Calculations on a (001)-oriented Y4Ni3Pt surface (Pm) (outermost layer Y, subsurface Ni, Ni, Y, Y and Pt) with r2SCAN yield a work function of 2.5 eV.